First-principles data

HSE predicts that tetragonal LiMgLaPd₂ (I-4m2, tetragonal) (-0.8% [100] uniaxial strain) has a calculated band gap of 0.0 eV.